Simulation summary

We ran DFT (PBEsol) on Al6GaP3As4 (C2/m) and found that its bulk modulus K is 94 GPa.
We ran PET-OMat-S (machine-learned potential) on Ge3As4 (Fd-3m) and found that its bulk modulus K is 56 GPa.